Q: What does CHGNet 0.3.0+D3(BJ) (machine-learned potential) give for rhombohedral BaTiO3 (-0.8% uniaxial strain along [0001])?
A: The energy relative to the unstrained structure is 0.572 meV per atom and the σ (uniaxial, tension positive) is -1.772 GPa.

Q: What does MACE-MPA-0 (machine-learned potential) give for Ni (-1.5% biaxial strain in the (111) plane, other dimensions held)?
A: The energy relative to the unstrained structure is 8.500 meV per atom and the average in-plane stress (σ_xx + σ_yy)/2 (tensile > 0) is -8.698 GPa.

Task: estimate the LAK result for KNbO3 (space group Pm-3m, cubic) (+1.5% biaxial strain in the (001) plane).
Answer: energy relative to the unstrained structure 7.224 meV per atom and average in-plane stress (σ_xx + σ_yy)/2 (tensile > 0) 6.176 GPa

Q: What does GFN1-xTB (tight binding) give for wurtzite GaAs (-1.5% biaxial strain in the (0001) plane)?
A: The energy relative to the unstrained structure is 4.285 meV per atom and the average in-plane stress (σ_xx + σ_yy)/2 (tensile > 0) is -1.989 GPa.

Task: estimate the SevenNet-l3i5 (machine-learned potential) result for TaNb (space group Cmmm, orthorhombic) (+2.25% shear strain between [010] and [001]).
Answer: energy relative to the unstrained structure 0.996 meV per atom and shearing stress 0.769 GPa

Task: estimate the PBE result for TiO2 (space group P3121, trigonal) (+0.75% uniaxial strain along [0001]).
Answer: energy relative to the unstrained structure 0.144 meV per atom and σ (uniaxial, tension positive) 0.347 GPa

Task: estimate the rev-vdW-DF2 result for SrIn2SbP (space group P63mc, hexagonal) (+1.5% uniaxial strain along [0001], other dimensions held).
Answer: energy relative to the unstrained structure 1.595 meV per atom and σ (uniaxial, tension positive) 1.103 GPa

Task: estimate the MACE-MPA-0 (machine-learned potential) result for tetragonal perovskite SrRuO3 (space group I4/mcm, tetragonal) (+3.6% uniaxial strain along [100]).
Answer: energy relative to the unstrained structure 6.413 meV per atom and σ (uniaxial, tension positive) 4.607 GPa

Q: What does PBEsol give for InAl3O6 (space group R32, rhombohedral) (+2% biaxial strain in the (0001) plane, other dimensions held)?
A: The energy relative to the unstrained structure is 12.51 meV per atom and the average in-plane stress (σ_xx + σ_yy)/2 (tensile > 0) is 10.39 GPa.

Task: estimate the PET-MAD-S 1.6 (machine-learned potential) result for InLiO (space group P4/mmm, tetragonal) (+1.6% biaxial strain in the (110) plane).
Answer: energy relative to the unstrained structure 6.428 meV per atom and average in-plane stress (σ_xx + σ_yy)/2 (tensile > 0) 4.334 GPa

Q: What does PET-OMAD-S (machine-learned potential) give for PdCo2Si6 (space group P-3m1, trigonal) (-4.5% biaxial strain in the (10-10) plane, other dimensions held)?
A: The energy relative to the unstrained structure is 70.11 meV per atom and the average in-plane stress (σ_xx + σ_yy)/2 (tensile > 0) is -20.54 GPa.

Q: What does PET-OMat-S (machine-learned potential) give for Pb2CuWO6 (space group I4/m, tetragonal) (+3% uniaxial strain along [001])?
A: The energy relative to the unstrained structure is 2.858 meV per atom and the σ (uniaxial, tension positive) is 2.241 GPa.

Q: What does r²SCAN give for Mg2InVO6 (space group Cc) (+3% biaxial strain in the (001) plane, other dimensions held)?
A: The energy relative to the unstrained structure is 16.37 meV per atom and the average in-plane stress (σ_xx + σ_yy)/2 (tensile > 0) is 7.323 GPa.

Q: What does PET-MAD-S 1.6 (machine-learned potential) give for alumotantite (AlTaO4) (+1% biaxial strain in the (001) plane, other dimensions held)?
A: The energy relative to the unstrained structure is 3.543 meV per atom and the average in-plane stress (σ_xx + σ_yy)/2 (tensile > 0) is 5.563 GPa.

Q: What does SevenNet-0 (machine-learned potential) give for Al3P2As (space group P3m1, trigonal) (+1.5% uniaxial strain along [0001])?
A: The energy relative to the unstrained structure is 1.771 meV per atom and the σ (uniaxial, tension positive) is 1.754 GPa.

Q: What does r²SCAN give for B2NP (space group P3m1, trigonal) (+3% uniaxial strain along [0001], other dimensions held)?
A: The energy relative to the unstrained structure is 15.42 meV per atom and the σ (uniaxial, tension positive) is 18.27 GPa.

Q: What does PET-OMat-S (machine-learned potential) give for HfZr2NbO8 (space group Pmm2, orthorhombic) (+3.6% biaxial strain in the (001) plane)?
A: The energy relative to the unstrained structure is 45.70 meV per atom and the average in-plane stress (σ_xx + σ_yy)/2 (tensile > 0) is 17.06 GPa.

Q: What does PBE give for Pb3Ti2SnO9 (space group P4mm, tetragonal) (+1.5% biaxial strain in the (001) plane, other dimensions held) (remark: doubtful: it includes the strain energy of another functional's geometry)?
A: The energy relative to the unstrained structure is -9.143 meV per atom.

Q: What does rev-vdW-DF2 give for BN (space group P-6m2, hexagonal) (+4.5% biaxial strain in the (0001) plane)?
A: The energy relative to the unstrained structure is 108.1 meV per atom and the average in-plane stress (σ_xx + σ_yy)/2 (tensile > 0) is 39.57 GPa.

Task: estimate the MACE-MPA-0+D3(BJ) (machine-learned potential) result for ZrS2 (space group P21/c, monoclinic) (-1.2% biaxial strain in the (001) plane).
Answer: energy relative to the unstrained structure 2.693 meV per atom and average in-plane stress (σ_xx + σ_yy)/2 (tensile > 0) -1.821 GPa

Task: estimate the GFN1-xTB (tight binding) result for fluorite-type CoSi2 (+2% uniaxial strain along [111]).
Answer: energy relative to the unstrained structure 2.346 meV per atom and σ (uniaxial, tension positive) 2.643 GPa

Q: What does SevenNet-l3i5 (machine-learned potential) give for Zr4Nb2CN5 (space group Pm, monoclinic) (+2% biaxial strain in the (100) plane)?
A: The energy relative to the unstrained structure is 11.01 meV per atom and the average in-plane stress (σ_xx + σ_yy)/2 (tensile > 0) is 7.006 GPa.

Q: What does SevenNet-l3i5 (machine-learned potential) give for TaNbAsP (space group Cm, monoclinic) (+2.4% uniaxial strain along [010], other dimensions held)?
A: The energy relative to the unstrained structure is 8.793 meV per atom and the σ (uniaxial, tension positive) is 6.787 GPa.

Q: What does PET-OMat-S (machine-learned potential) give for In3GaN4 (space group Pm, monoclinic) (+1.6% uniaxial strain along [010], other dimensions held)?
A: The energy relative to the unstrained structure is 2.493 meV per atom and the σ (uniaxial, tension positive) is 3.288 GPa.